{"compound": "low-density amorphous InGaZnO4 (4.75 g/cm³)", "system": "In atom (neighbours O at 2.05, 2.06, 2.19, 2.25 and 2.31 Å; nearest metal In at 3.20 Å; 2.76 Å from the defect) at interstitial H (charge +1; as a hydroxyl; nearest metals In at 2.8 Å, In at 2.8 Å, Ga at 2.8 Å, In at 2.9 Å and Ga at 2.9 Å)", "method": "r2SCAN", "remark": "not checked against measurements; a learned potential made the glass; without the cell's charged background, about 0.2 eV higher per unit of positive charge; with the core hole its sign may differ", "initial-state In 1s binding-energy shift (relative to its element's mean in the defect-free film) [eV]": 0.68, "initial-state In 1s binding-energy shift (relative to the same atom without the defect) [eV]": 0.44}